Calculated properties

Q: What does LAK on r2SCAN geometries give for Ge (Fd-3m) with Zn on 1.56% of the Ge sites (6.8×10²⁰ cm⁻³) (periodic array of neutral dopants, at the undoped r2SCAN lattice, no spin-orbit coupling, conduction band edge taken at L) (remark: the same calculation in HSE06 missed its lab check)?
A: The computed change in the band gap (undoped host with as many holes in jellium) is 0.007 eV, the rise of the absorption edge (undoped host with as many holes in jellium) is 0.859 eV, the optical effective mass (undoped host with as many holes in jellium) is 0.329 m_e and the unscreened plasma energy (undoped host with as many holes in jellium) is 2.39 eV.

Q: What does binary-encounter-Bethe (BEB) theory on G0W0 levels//ωB97X-D3(BJ) give for gaseous CrOBr2 (name: dibromooxochromium) (remark: not checked against measurements)?
A: The total electron-impact ionization cross section at 12 eV is 0.384 Å², the total electron-impact ionization cross section at 15 eV is 2.27 Å², the total electron-impact ionization cross section at 20 eV is 5.36 Å², the total electron-impact ionization cross section at 30 eV is 9.22 Å², the total electron-impact ionization cross section at 50 eV is 12.2 Å² and the total electron-impact ionization cross section at 70 eV is 12.8 Å².

Task: estimate the LDA result for Hf0.5Zr0.5O2 with the monoclinic P21/c structure, Lu acceptors on 6.25% of the cation sublattice, O-site vacancies (1.56%) providing charge compensation (Hf15Zr15Lu2O63 SQS supercell, one configuration, matched to the polar phase's (001) plane at -2% biaxial strain, own lowest-energy orientation) (remark: not checked against measurements).
Answer: energy relative to the polar Pca21 film -25.2 meV per formula unit

Q: What does DD-RSH-CAM give for a Co-for-Ga substitution in cubic GaAl3P4 (space group No. 215) (alloy with an ordered atomic arrangement) (remark: this charge state isn't settled)?
A: The distance from the Co atom to its nearest neighbour, P (charge +1) is 2.39 Å, the displacement of the Co atom from the lattice site (charge +1) is 0.01 Å, the distance from the Co atom to its nearest neighbour, P (charge 0) is 2.40 Å, the displacement of the Co atom from the lattice site (charge 0) is 0.01 Å, the distance from the Co atom to its nearest neighbour, P (charge -1) is 2.40 Å and the displacement of the Co atom from the lattice site (charge -1) is 0.00 Å.